At the DFT-PBEsol level, the Co2Pt2NiAl(110) surface (P4mm, #99) (slab thickness = 3.8 Å) shows a work function of 4.97 eV.